Crystal; Case; Method; Result
intermediate of the gas-phase ligand exchange Ir(acac)(cod) + Al(CH3)3 → Ir(CH3)(cod) + Al(acac)(CH3)2; "singlet, with both the old and the new bonds; acac: acetylacetonate, cod: 1,5-cyclooctadiene"; ωB97X-D3(BJ); "Ir-O distance (bond that the reaction breaks) 2.07 Å; Ir-O Mayer bond order (bond that the reaction breaks) 0.35; Al-C distance (bond that the reaction breaks) 2.44 Å; Al-C Mayer bond order (bond that the reaction breaks) 0.33; Ir-C distance (bond that the reaction forms) 2.11 Å; Ir-C Mayer bond order (bond that the reaction forms) 0.80"
reactant complex of the gas-phase ligand exchange Ir(acac)3 + BH3 → IrH(acac)2 + BH2OC(CH3)(CHC(CH3)(O)); "singlet; acac: acetylacetonate"; ωB97X-D3(BJ); "Ir-O distance (bond that the reaction breaks) 2.03 Å; Ir-O Mayer bond order (bond that the reaction breaks) 0.89; B-H distance (bond that the reaction breaks) 1.20 Å; B-H Mayer bond order (bond that the reaction breaks) 0.94; Ir-H distance (bond that the reaction forms) 3.06 Å; Ir-H Mayer bond order (bond that the reaction forms) 0.00"